First-principles data

Formula  Case  Theory  Remark  Log10 of the uptake rate on Mo(110) over that on SiO2 (150 °C)  Log10 of the uptake rate on Mo(110) over that on SiO2 (250 °C)
pair of bare Mo(110) and, as its reference, amorphous SiO₂ with 4.1 OH/nm²  initial uptake of bis(cyclopentadienyl)dihydridomolybdenum after the inhibitor (dimethylamino)trimethylsilane (100 Pa; a layer with a one-molecule gap in each cell wherever it stays), precursor partial pressure 10 Pa  transition-state theory on optB88-vdW//r2SCAN+rVV10 (no better than guessing on published processes)  r2SCAN+rVV10 missed its lab check on sticking probabilities; first steps on ideal surfaces, not a film's selectivity; one patch of a glass that a learned potential made; the slab has a lower form; this approach missed its lab check on selectivity; uptake on Mo(110) may be too high; uptake on SiO2 is rough  21.8  18.5